Ge₂SeTe (space group R3m), +3% uniaxial strain along [1-100] by DFT (LDA) => lowest q = 0 optical phonon frequency ν_opt (minus sign if imaginary) 57.26 cm-1
hcp Ag (space group P63/mmc), -1% biaxial strain in the (11-20) plane by DFT (LDA) => lowest q = 0 optical phonon frequency ν_opt (minus sign if imaginary) 71.96 cm-1
Ga₇P₂Bi₃Sb₂ (space group R3m) by PET-MAD-S 1.6 (machine-learned potential) => lowest q = 0 optical phonon frequency ν_opt (minus sign if imaginary) 24.83 cm-1
CuCeGe (space group P6₃/mmc), -0.8% biaxial strain in the (0001) plane by DFT-r2SCAN => lowest q = 0 optical phonon frequency ν_opt (minus sign if imaginary) 64.45 cm-1
CdNa₂SiS₂Se₂ (space group Fmm2) by DFT-HSE06 => lowest q = 0 optical phonon frequency ν_opt (minus sign if imaginary) 50.17 cm-1
Heusler AlCo₂Ta, -2.25% uniaxial strain along [110], other dimensions held by SevenNet-0 (machine-learned potential) => lowest q = 0 optical phonon frequency ν_opt (minus sign if imaginary) 78.47 cm-1
CdSiN2 (space group I-42d) by DFT-r2SCAN => lowest q = 0 optical phonon frequency ν_opt (minus sign if imaginary) 126.5 cm-1, mean electronic dielectric constant ε_∞ 5.350, polarization-averaged long-wavelength refractive index 2.313, birefringence (n_e − n_o) -0.063
β-WB by PET-OMat-S (machine-learned potential) => lowest q = 0 optical phonon frequency ν_opt (minus sign if imaginary) 150.8 cm-1
NbS₂ (space group R3̄m), -1% biaxial strain in the (0001) plane by r2SCAN+D3(BJ) => lowest q = 0 optical phonon frequency ν_opt (minus sign if imaginary) 228.9 cm-1
TaZr₅Si₄ (space group P4/m) by PET-OMAD-S (machine-learned potential) => lowest q = 0 optical phonon frequency ν_opt (minus sign if imaginary) 102.0 cm-1
Cu2InGaSe2Te2 (space group C2), +1.5% biaxial strain in the (001) plane by DFT-r2SCAN => lowest q = 0 optical phonon frequency ν_opt (minus sign if imaginary) 55.15 cm-1
W₈TaZr (space group P1̄) by EAM (force field) => lowest q = 0 optical phonon frequency ν_opt (minus sign if imaginary) 105.3 cm-1
ZnHgCd₂Se₄ (space group Cm) by DFT-r2SCAN => lowest q = 0 optical phonon frequency ν_opt (minus sign if imaginary) 23.27 cm-1
ZnHg₄Se₂Te₃ (space group Imm2) by Stillinger-Weber (force field) => lowest q = 0 optical phonon frequency ν_opt (minus sign if imaginary) 32.79 cm-1
Ga₃InAs₂Sb₂ (space group Amm2), at 2 GPa by DFT-PBEsol => lowest q = 0 optical phonon frequency ν_opt (minus sign if imaginary) 34.63 cm-1
IrLa₂Ca (space group R3m), at 4 GPa by DFT-HSE06 => lowest q = 0 optical phonon frequency ν_opt (minus sign if imaginary) 66.72 cm-1
chalcopyrite AlAgTe₂, +1.6% biaxial strain in the (110) plane, other dimensions held by DFT-r2SCAN => lowest q = 0 optical phonon frequency ν_opt (minus sign if imaginary) 34.10 cm-1, mean electronic dielectric constant ε_∞ 7.572, polarization-averaged long-wavelength refractive index 2.752
TaYN₂ (space group P6₃/mmc) by optB88-vdW => lowest q = 0 optical phonon frequency ν_opt (minus sign if imaginary) 93.74 cm-1
1T-HfS2 (space group P-3m1), at 1 GPa by HSE06+D3(BJ) => lowest q = 0 optical phonon frequency ν_opt (minus sign if imaginary) 170.1 cm-1
MgZnTe2 (space group Pmc21) by r2SCAN+D3(BJ)-ATM => lowest q = 0 optical phonon frequency ν_opt (minus sign if imaginary) 38.72 cm-1, mean electronic dielectric constant ε_∞ 6.171, polarization-averaged long-wavelength refractive index 2.484
Ni₂B (space group P6₃/mmc) by DFT-PBEsol => lowest q = 0 optical phonon frequency ν_opt (minus sign if imaginary) 83.82 cm-1
GaZnHf₄N₂ (space group P6̄m2) by DFT-PBEsol => lowest q = 0 optical phonon frequency ν_opt (minus sign if imaginary) 53.47 cm-1, ρ_ab (phonon-limited, 300 K) 36.24 μΩ cm, c-axis resistivity due to electron-phonon scattering at room temperature 54.96 μΩ cm, e-ph coupling constant 0.432, electron mean free path at room temperature 7.218 nm
LaHgHfBi3 (space group P21/m) by MACE-MPA-0 (machine-learned potential) => lowest q = 0 optical phonon frequency ν_opt (minus sign if imaginary) 26.55 cm-1
Zr5V (space group C2/m) by DFT-r2SCAN => lowest q = 0 optical phonon frequency ν_opt (minus sign if imaginary) -80.90 cm-1
Al₃Ga₂As₃Sb₂ (space group Imm2), +1.5% biaxial strain in the (001) plane by DFT-HSE06 => lowest q = 0 optical phonon frequency ν_opt (minus sign if imaginary) 56.64 cm-1
AgLaOSe (space group P4/nmm), -2% uniaxial strain along [001] by MACE-MPA-0 (machine-learned potential) => lowest q = 0 optical phonon frequency ν_opt (minus sign if imaginary) 42.49 cm-1
Al₂S₂ClBr (space group Cm), +2.4% biaxial strain in the (010) plane by rVV10 => lowest q = 0 optical phonon frequency ν_opt (minus sign if imaginary) 48.97 cm-1
FeSb2 (space group I4/mcm), on the lattice of FeBi2 by HISS (remark: doubtful) => lowest q = 0 optical phonon frequency ν_opt (minus sign if imaginary) -47.12 cm-1
ZnPtCa₂ (space group Amm2) by DFT-HSE06 => lowest q = 0 optical phonon frequency ν_opt (minus sign if imaginary) 84.61 cm-1
TiSi (space group P4/mmm) by PET-MAD-S 1.6 (machine-learned potential) => lowest q = 0 optical phonon frequency ν_opt (minus sign if imaginary) 220.8 cm-1
Ga3P2As (space group P3m1), -1.5% biaxial strain in the (0001) plane by DFT-PBEsol => lowest q = 0 optical phonon frequency ν_opt (minus sign if imaginary) 61.92 cm-1, Tr(κ_L)/3 at room temperature 40.16 W/(m·K), κ_L perpendicular to c at room temperature 43.69 W/(m·K), lattice thermal conductivity parallel to c (300 K) 33.10 W/(m·K), κ_l,avg (300 K, no isotope scattering) 41.62 W/(m·K)
rutile-type IrO₂, +3.38% shear strain between [100] and [001] by DFT-HSE06 => lowest q = 0 optical phonon frequency ν_opt (minus sign if imaginary) 190.5 cm-1